DFT results

When the Li3As(11-20) surface in P6/mmm (film 9.0 angstroms in thickness) is calculated with r²SCAN+D3(BJ), the electron affinity is 2.73 eV.
When Li18SbAs5 in P-62m is calculated with MACE-MPA-0 (machine-learned potential), the Hill shear modulus is 30.05 GPa, the VRH Young's modulus is 70.50 GPa, the Γ-point frequency of the computational cell's topmost phonon branch is 462.6 1/cm and the E_mix (ref. Li3Sb and Li3As, both P63/mmc) is 7.181 meV per atom.
When the HgZnBiBr(11-20) surface in P3m1 (film 9.4 angstroms in thickness) is calculated with DFT (PBE), the surface energy per unit area is 0.05 J/m2.
We ran DFT (PBE) on SrZrNb2O8 in C2 and found that its cell length a is 7.141 Å, its lattice parameter b is 11.20 Å, its c is 5.120 Å and its cell angle beta (conventional cell) is 132.0 °.